DFT results

B1 FLi; vdW-DF3-opt2; lattice constant a 4.014 Å; vs experiment: a = 4.018 Å